Task: estimate the r2SCAN result for Co replacing Hf (Co_Hf) in m-HfO2 (net spin 2 μB at charge +1 and 3 μB at charge 0, in a metastable form at charge 0) (remark: the same atoms are lower as another defect; the spin is unsure; a lower electronic state was found; such values missed their lab check).
Answer: effective phonon energy (charge +1, along the +1/0 configuration coordinate) 30 meV, relaxation energy (charge 0, from the geometry of charge +1) 1.11 eV, Huang Rhys factor (charge 0, from the geometry of charge +1) 30 and effective phonon energy (charge 0, along the +1/0 configuration coordinate) 31 meV

Q: What does r2SCAN give for polar orthorhombic (Pca21) ZrO2 with Ti on 25% of the cation sites (stress-free, one quasi-random Zr24Ti8O64 cell) (remark: not checked against measurements; the polar phase is strongly distorted; the cell is held, and may deform if free)?
A: The mean optical permittivity is 5.26.

Task: estimate the r2SCAN+rVV10//rev-vdW-DF2 result for SiF2 adsorbed on the Ir (211) facet (remark: the same calculation in rev-vdW-DF2 missed its lab check).
Answer: adsorption energy (negative if bound) -3.99 eV and formation energy (against HF(g), SiH4(g) and H2(g)) -4.85 eV

Q: What does harmonic transition-state theory on r2SCAN+rVV10//rev-vdW-DF2 give for the PH* → H* + P* step on Si-terminated RhSi(011), a MnP-type structure indexed with b < a < c (remark: the same calculation in rev-vdW-DF2 missed its lab check on barriers)?
A: The log10 of the forward rate constant in s⁻¹ (200 °C) is 9.0, the log10 of the forward rate constant in s⁻¹ (300 °C) is 9.7, the log10 of the forward rate constant in s⁻¹ (400 °C) is 10.2 and the log10 of the backward rate constant in s⁻¹ (300 °C, per site at unit coverages) is 6.7.

Task: estimate the RPBE ΔSCF on r2SCAN+rVV10 geometries result for a Cl atom (bonded to 3 W of the surface) of reacted ClF3 (split into Cl (on W) and 3 × F (on W)) on clean W(110) surface (coverage 0.88 per nm²) (remark: not checked against measurements; other products may be lower).
Answer: core-level Cl 2p3/2 binding-energy shift (relative to Cl bonded to 3 F in gaseous ClF3, after adding the adsorbate-free surface's work function) -8.13 eV

Task: estimate the B2GP-PLYP-D3(BJ)//ωB97X-D3(BJ) result for dissociative ionization of gaseous SiF3(NCO) to SiF3⁺ + NCO + 2e⁻ by electron impact (remark: not checked against measurements).
Answer: thermochemical threshold energy at 0 K 14.66 eV

Task: estimate the rev-vdW-DF2//r2SCAN+rVV10 result for the removal of one surface atom as Cu(g) on initially bare Cu(110), after adsorbing 16.7 Br per nm² (0.72 nm² cell) (remark: not checked against measurements; a rebuilt layer, which a real surface needn't reach; an upper bound).
Answer: removal energy (at the easiest site found, with any ligands taken from the surface) 4.40 eV

Task: estimate the r2SCAN+rVV10 result for the band of the symmetric Si-Cl stretch of Cl bonded to Si (mixed with the motion of the slab's own bonds; skeletal bend at Si bonded to three Cl and O; one mode per cell) at the reacting site after the step O-H* + SiCl4 → O-SiCl3* + HCl on OH-terminated α-Al2O3(0001) with 15.3 bridging OH nm⁻² (1.4 nm² cell) (remark: the product may have lower forms; less sure, as it couples to atoms that were held).
Answer: share of the named motion in the band 41 %

Task: estimate the HSE06 on r2SCAN geometries result for a Zn atom (bonded to 4 O; 2.16 Å from the defect) at interstitial H (charge -1; as a hydroxyl; nearest metals Zn at 2.2 Å, Zn at 2.3 Å, In at 2.5 Å, In at 2.6 Å and In at 2.6 Å) in amorphous indium-zinc oxide (1:3 In:Zn) (remark: such values missed their lab check; a learned potential made the glass; it may ionize in a larger cell; metals trap two of the electrons, and in HSE06 such forms are almost never as stable as charge +1; includes a lasting rearrangement of the glass).
Answer: quadrupole coupling C_Q of ⁶⁷Zn 18.1 MHz

Task: estimate the B2GP-PLYP-D3(BJ)//ωB97X-D3(BJ) result for the gas-phase dissociative electron attachment e⁻ + CuCp(N2) → Cu(N2) + Cp⁻ (remark: not checked against measurements; a ligand is only loosely held, with no true bond).
Answer: thermochemical threshold energy at 0 K 1.73 eV

Q: What does r2SCAN ΔSCF on r2SCAN+rVV10 geometries give for a C atom (in C6H23HfN6Ti; bonded to 3 H and N; one of 6 alike) of the adsorbed product of the step Hf-N-H* + Ti(NMe2)4 → Hf-N-Ti(NMe2)3* + HNMe2 (earlier: HfCl4 binds at N-H and loses Cl as HCl, then NH3 replaces the grafted group's Cl with NH2, releasing HCl (three times)) on Si3N4(0001) (β phase, NH2: 6.0 nm⁻², NH: 6.0 nm⁻²) (coverage 0.67 per nm²) (remark: not checked against measurements; the product may have lower forms)?
A: The core-level C 1s binding-energy shift (relative to C bonded to 3 H and N in gaseous Ti(NMe2)4) is -1.89 eV, the initial-state part of the C 1s shift (relative to C bonded to 3 H and N in gaseous Ti(NMe2)4) is -0.99 eV and the final-state (screening) part of the C 1s shift (relative to C bonded to 3 H and N in gaseous Ti(NMe2)4) is -0.90 eV.

Task: estimate the optB88-vdW//r2SCAN+rVV10 result for the reaction Mo(PhEt)2 → C16H19Mo* + H* (by C-H scission, on the surface's metal atoms; Mo(PhEt)2 = bis(ethylbenzene)molybdenum) at a full inhibitor layer of bis(dimethylamino)dimethylsilane (bound by SiMe2(NMe2)2 → SiC4H12N* + C2H6N*; 1.1 per nm²), less one molecule per cell, on bare TiN(100) (1.78 nm² cell) (remark: not checked against measurements; a structure isn't fully relaxed).
Answer: reaction energy (from the separated reactants to the adsorbed products) -2.51 eV